| Formula | Symmetry | System | Theory | Result |
|---|---|---|---|---|
| Zn4SSeTe2 | No. 82 | - | Stillinger-Weber (force field) | bulk modulus 83 GPa |
| tetragonal Cr$_{4}$BC | P4/nbm, No. 125 | 1 + 1 superlattice | GGA-PBEsol | density of states within about 0.4 eV of the Fermi level 0.836 states/eV per atom; shear modulus (Hill average) 188.0 GPa; Young's modulus (Hill average) 475.0 GPa; Poisson's ratio (Hill average) 0.263; longitudinal speed of sound in a polycrystal 9.021 km/s; transverse speed of sound in a polycrystal 5.112 km/s |